First-principles data

BaMn<sub>5</sub>O<sub>7</sub> (No. 186)
functional: PBE+U
lattice parameter a: 6.327 Å
unit-cell edge length c: 10.54 Å

tetragonal magnesium difluoride, -1.2% biaxial strain in the (001) plane
functional: DFT-PBEsol
lattice parameter a: 4.570 Å
unit-cell edge length c: 3.080 Å
ρ<sub>calc</sub>: 3.217 g/cm3
mean nearest-neighbour (NN) spacing: 1.962 Å
distance from magnesium to the closest atom in its first coordination shell: 1.962 Å
longest center-to-vertex distance in the Mg coordination polyhedron: 1.996 Å
observed: unstrained MgF2 (P42/mnm): density = 3.18 g/cm³ (Irtran 1); unstrained MgF2 (tetragonal, P42/mnm): a = 4.623, c = 3.052 Å (298 K)

zinc silicon nitride (No. 160), at 15 GPa
functional: DFT (r2SCAN)
lattice parameter a: 2.983 Å
unit-cell edge length c: 15.21 Å
ρ<sub>calc</sub>: 5.163 g/cm3
mean nearest-neighbour (NN) spacing: 1.744 Å
distance from silicon to the closest atom in its first coordination shell: 1.623 Å
longest center-to-vertex distance in the Si coordination polyhedron: 1.623 Å

FeInF<sub>5</sub> (No. 63)
functional: PBE+U
lattice parameter a: 4.036 Å
lattice constant b: 10.57 Å
unit-cell edge length c: 10.29 Å